First-principles data

crystal, space group, method, calculated minimum direct energy gap [eV]
Nb₂O₁₀Sr₃Ti, No. 63, HSE, 3.27